Simulation summary

Compound & Theory & Remark & Minimum migration barrier over directions, relative to the bulk value [eV] & Migration barrier in the easiest direction minus the bulk's, plus the segregation energy [eV] \\
\hline
diffusion of the interstitial C along the Σ3 (112)[1-10] symmetric tilt grain boundary in fluorite CoSi2 & RPBE & not checked against measurements; some host atoms leave their sites in the lowest form; the defect's lowest form includes an antisite, and might come apart & -0.23 & -0.98 \\